Computed values

Within DFT (r2SCAN), the point defect Li_Si in C40 chromium disilicide (1 of 18 replaced) is found to have an a-axis length of 4.397 Å, a unit-cell edge length c of 6.260 Å, a ⟨d_NN⟩ (dopant site, 10-fold coordination) of 2.500 Å and a per-atom volume change ΔV/V_0 of 0.511 %.

A (001)-oriented film of CaLaSi2 (film thickness ~13 Å, plane indexed on the ordered lattice, Sn replacing the outermost Si atoms) was studied in DFT-PBEsol, where its density of states N(E) averaged over approximately E_F ± 0.2 eV equals 0.500 states/eV per atom.

Within DFT-PBEsol, Zr6AlGaSe2 [Amm2] is found to have a density of states N(E) averaged over approximately E_F ± 0.4 eV of 0.635 states/eV per atom, a modulus of rigidity (Hill average) of 47.75 GPa, a VRH-averaged elastic modulus E of 125.9 GPa, a max. Γ phonon freq. (computed cell) of 348.8 cm-1, a mixing energy relative to Zr3AlSe and Zr3GaSe in the Cmcm structure of 1.094 meV/atom and a Poisson's ratio ν_H in the Hill approximation of 0.319.

Within r2SCAN+SOC, the (110) surface of Ca2YZn3 [P4/mmm] (10.1 Å film) is found to have a workfunction of 3.3 eV.

Mg6FePd5In2 [C2/m] (dopants on mutually distant sites) was studied in DFT (r2SCAN), where its density of states N(E) averaged over approximately E_F ± 0.4 eV equals 0.374 states/eV per atom, its spin polarization around the Fermi energy equals -7.52 %, its total magnetic moment per cell equals 4.942 μB, its maximum local spin moment equals 2.836 μB and its pair interaction energy (negative = attractive) equals -0.005 eV.

Within DFT-PBEsol, the point defect Va_Mg^0 (next to 3 Se and 1 Te) in MgCd3Se2Te2 [P3m1] (48-atom simulation cell) (remark: doubtful: the moment doesn't fit the electron count, so bands are partly filled on this k-mesh) is found to have a total magnetic moment per cell of 1.111 μB and a maximum local spin moment of 0.137 μB.

Within DFT (LDA), the (110) surface of HgGeSe [Pmn21] (6.6 Å film) is found to have a VBM depth below vacuum of 4.8 eV.

the (110) Fe3AlSi2 surface [P4/mmm] (film 3.9 angstroms in thickness) was studied in hybrid DFT (HSE06), where its calculated band-gap energy equals 0.0 eV.